hydroxylated anatase TiO2(001), with 4.7 terminal OH per nm², etch step HF(g) → F (on 1 Ti) + H (on 1 O) (HF splitting its H-F bond, starting over Ti and O), 1.28 nm² cell | r2SCAN+rVV10 (remark: not checked against measurements; other bonds change too) | reaction energy ΔE for the same dissociation step (most stable product found relative to the isolated reactants, possibly bonded differently than in the equation): -0.81 eV